PET-OMAD-S (machine-learned potential) run on LiRhSe2 (No. 166) finished: elastic tensor component C44 = 17.68 GPa, Hill-averaged Poisson ratio = 0.324, longitudinal sound velocity vl (polycrystalline) = 3.894 km s⁻¹, shear sound speed (polycrystalline) = 1.988 km s⁻¹, Debye temperature (elastic) = 254.5 K
SevenNet-l3i5 (machine-learned potential) run on V3Cr (P4/mmm) finished: elastic tensor component C44 = 42.93 GPa, Hill-averaged Poisson ratio = 0.384, longitudinal sound velocity vl (polycrystalline) = 6.424 km s⁻¹, shear sound speed (polycrystalline) = 2.784 km s⁻¹, Debye temperature (elastic) = 399.7 K